First-principles data

1. CsPO3 in Pbcm: r2SCAN energy of formation -2.43 eV per atom [experimental value: CsPO3 (phase not stated): formation enthalpy = -296.7 kcal/mol (298 K)]